Simulation summary

[r2SCAN+rVV10] Ag8BrCl in P4/nmm, (001) surface: surface formation energy = 0.2 J/m2
[r2SCAN+rVV10] cubic Cd3In in Pm-3m, no. 221: volume per atom = 22 Å³ per atom
[r2SCANh] rhombohedral InNbO3 in R3m, no. 160: calculated minimum vertical gap between the valence and conduction bands = 1.28 eV, calculated band gap including spin-orbit coupling = 0.66 eV, D_calc = 5.72 g/cm3, energy relative to competing phases = 70 meV/atom
[HSE06] orthorhombic Y4O4S3 in Amm2, no. 38: calculated minimum vertical gap between the valence and conduction bands = 3.09 eV, calculated band gap including spin-orbit coupling = 3.08 eV
[r²SCAN] cubic Ra2TiSnO6 in Fm-3m, no. 225, (111) face: surface formation energy = 1.7 J/m2
[r2SCAN+rVV10] orthorhombic Pb3La2Sn3S12 in Pmc21, no. 26, (010) face: surface formation energy = 0.5 J/m2
[r2SCAN+rVV10] cubic Sc3PS3 in Pm-3m, no. 221, (310) face: surface formation energy = 1.0 J/m2
[r²SCAN] cubic PbIn8O8 in Fm-3m, no. 225: ΔEf = -1.2 eV per atom
[rev-vdW-DF2] monoclinic ordered Cd0.5Zn0.5In2SnAs4 in C2, no. 5: volume per atom = 28 Å³ per atom
[r²SCAN] CsMgH3 in Pmmn: net spin moment = 0.0 Bohr magnetons per atom
[PBEsol] hexagonal ScO in P63/mmc, no. 194: bulk elastic modulus = 189 GPa
[r²SCAN] orthorhombic YNiAl2 in Cmcm, no. 63, (130) face, spin polarization neglected: workfunction = 3.7 eV
[r2SCANh] Li2WO4 in C2/m: net spin moment = 0.0 Bohr magnetons per atom
[r2SCAN+U+rVV10] tetragonal CuTeCl5 in P4/n, no. 85: ΔEf = -0.7 eV per atom
[HSE06] orthorhombic Ge13Se3 in Cmcm, no. 63: calculated band-gap energy = 0.2 eV
[r2SCAN, Reuss's bound at 300 K] cubic Ca2Al3O6 in I-43m, no. 217: r2SCAN Reuss-averaged bulk modulus at 300 K = 50.9 GPa
[r²SCAN] orthorhombic SmS2 in Immm, no. 71: D_calc = 4.92 g/cm3; vs experimental value: SmS2 (cubic): density = 5.66 g/cm³
[r²SCAN] rhombohedral TlInSe2 in R-3m, no. 166, (0001) face: surface formation energy = 0.2 J/m2
[r2SCAN+rVV10, for the best-conducting or the mean polarisation] tetragonal Ta3N4 in I4/mmm, no. 139 (remark: above a zero of ε1 at 2.78 eV that is too damped to count): Epl of the lowest plasmon mode (best-conducting or average polarization) = 17.29 eV
[HSE06] rhombohedral Zn2Sc2O5 in R3m, no. 160: calculated band-gap energy = 4.3 eV
[r²SCAN] cubic Ba3Ru4O12 in Im-3m, no. 229, (310) face: surface formation energy = 0.9 J/m2
[r2SCAN+rVV10] monoclinic TiSeI in P21/c, no. 14, spin polarization neglected: volume per atom = 26 Å³ per atom
[AMSET without the carriers' screening of phonons (r2SCAN's bands fitted to HSE06's, with spin-orbit coupling)] trigonal CsNa2Sn3Sb3 in P3m1, no. 156, temperature: 600, bands: hse06, carriers: electrons, doping: 19: electron mobility at 600 K (AMSET) = 102 cm²/Vs, μe (AMSET, 600 K, second-best axis) = 121 cm²/Vs, polar optical phonon (POP) fraction of intrinsic electron scattering at 600 K = 91 %, intrinsic electron–polar-phonon scattering rate at 600 K = 53.0 per ps, AMSET-calculated mobility at 600 K for an electron concentration of 10¹⁹ cm⁻³ = 86 cm²/Vs, electrical conductivity at an electron concentration of 10¹⁹ cm⁻³ and 600 K (AMSET) = 153 S/cm
[r²SCAN] trigonal Sr10(AsO4)6(O2) in P-3, no. 147, temperature: 300: r2SCAN-BTE phonon thermal conductivity at 300 K, maximised over all directions = 1.02 W/m·K, average lattice thermal conductivity κL at 300 K without isotope scattering (Boltzmann transport equation, r2SCAN) = 0.90 W/m·K, proportion of heat-carrying phonon scattering due to four-phonon interactions in an r2SCAN BTE calculation at 300 K = 34.0 %, Λ at κ_cum/κL = 0.5 (r2SCAN phonon BTE, 300 K) = 7.3 nm, κL along a at 300 K (BTE, r2SCAN) = 0.84 W/m·K, b-axis lattice thermal conductivity at 300 K from the Boltzmann transport equation with r2SCAN = 0.84 W/m·K